First-principles data

Formula  Space group  System  Theory  Remark  Result
trigonal Ga₂InAs₂Sb  P3m1  -  PET-OMat-S (machine-learned potential)  -  elastic constant C44 26.09 GPa
hexagonal MoP (molybdenum phosphide)  P6̄m2  -  LDA  -  lowest zone-centre optic mode frequency (negative when imaginary) 418.4 1/cm
monoclinic SnSi₅Ge₆  Pm  uniaxially strained by -0.8% along [100]  PET-OMAD-S (machine-learned potential)  -  average volume per atom 22 Å³/atom
trigonal copper zinc sulfide CuZnS₂  P3m1  +1% isotropic strain within the (0001) plane  PBEsol  -  DOS within ~0.2 eV of EF 0.467 states/eV per atom; Fermi-surface average of vF 3.966 10⁵ m/s; elastic strain energy 1.688 meV per atom; average in-plane normal stress (+ tensile, − compressive) 1.476 GPa
rhombohedral SnSi₄C₅  R3m  -  GFN1-xTB (tight binding)  -  average volume per atom 12 Å³/atom
monoclinic TiZr₂GeO₈  Cm  (100) in-plane biaxial strain of +3%, no out-of-plane cell relaxation  r2SCAN  doubtful  hole conductivity effective mass (directional harmonic mean) 7.523 m₀
monoclinic SnSi₃CGe₃  Cm  -  LDA  doubtful: it includes the strain energy of another functional's geometry  E_f 0.3 eV atom⁻¹
trigonal Bi₂Ag₃SbSe₆  P3̄m1  applied [11̄00]–[0001] shear of +3.6%  HSE06  -  calculated energy band gap 0.4 eV
rhombohedral lead bismuth selenide PbBi₆Se₁₀  R3̄m  -  PBE+D3(BJ)  -  average volume per atom 28 Å³/atom
trigonal magnesium cadmium zinc oxide MgCdZn₂O₄  P3m1  P3m1 atomic arrangement with 10% mixed pairs  PBEsol  -  total energy with respect to the P3m1 configuration with 40% unlike-atom pairs 3.578 meV per atom
HfS2  P21/c  -  PBEsol  -  Voigt–Reuss–Hill shear modulus 43.66 GPa; modulus of elasticity (Hill average) 109.5 GPa
tetragonal intermetallic Pt₂CdZn  P4/mmm  -  LDA  -  DOS within ~0.2 eV of EF 0.219 states/eV per atom; Fermi-surface average of vF 10.84 10⁵ m/s
hexagonal dysprosium lanthanum ruthenium carbide DyLaRu₆C₄  P6/mmm  -  PBE  -  a-axis lattice constant 5.528 Å; unit-cell parameter c 5.816 Å; mass per unit volume 10.31 g/cc; nearest-neighbor distance averaged over all atoms 2.275 Å; distance from carbon to the closest atom in its first coordination shell 2.141 Å; largest C–ligand distance in the first coordination shell 2.176 Å
γ-gallium selenide  R3m  (0001) in-plane biaxial strain of +2.4%, no out-of-plane cell relaxation  r2SCAN+D3(BJ)  -  nearest-neighbor distance averaged over all atoms 2.462 Å; distance from gallium to the closest atom in its first coordination shell 2.438 Å; largest Ga–ligand distance in the first coordination shell 2.485 Å
orthorhombic Zr₂O₃S  Pmm2  -  SevenNet-0+D3(BJ) (machine-learned potential)  doubtful: it relaxed to a cell whose proportions differ from the given one's by over 8%  bulk modulus B 68 GPa
monoclinic intermetallic Ru₂Ni₂CuAl₅  P2/m  -  PET-OMat-S (machine-learned potential)  -  E_f -0.6 eV atom⁻¹
orthorhombic AlInAsP  Pmm2  -  PBEsol  doubtful  me* 0.10 m₀
SnSi5C6  P31m  -  PET-OMAD-S+D3(BJ) (machine-learned potential)  -  bulk modulus B 205 GPa
In2BAlSb4  P-4m2  -  MACE-MPA-0 (machine-learned potential)  -  elastic constant C44 24.35 GPa; Voigt-Reuss-Hill Poisson ratio ν_VRH 0.334; theoretical Vickers hardness (Hv, empirical model) 2.791 GPa; longitudinal sound velocity vl (polycrystalline) 3.750 km s⁻¹; polycrystalline shear wave velocity 1.872 km s⁻¹; elastic-constant Debye temperature TD 201.9 K
LaSc3N4  Pm-3m  Imma order with 50% unlike pairs  PBE  -  energy relative to the Cmmm ordering 102.9 meV per atom
rhombohedral Sr₄GeSeTe₄  R3m  -  PBEsol  -  E_f -1.4 eV atom⁻¹
orthorhombic niobium vanadium titanium silicide NbVTi₂Si₄  Pmmm  -  PBEsol  -  average volume per atom 14 Å³/atom
tetragonal GaScB₂N₄  P4̄2m  uniaxially strained by +1.6% along [110]  SCAN  -  average volume per atom 9 Å³/atom
Mo4HgPb  C2/m  -  PBEsol  -  a-axis lattice constant 10.01 Å; cell length b 3.317 Å; unit-cell parameter c 6.599 Å; mass per unit volume 12.70 g/cc; nearest-neighbor distance averaged over all atoms 2.733 Å; interaxial angle β in the conventional cell 109.2 degrees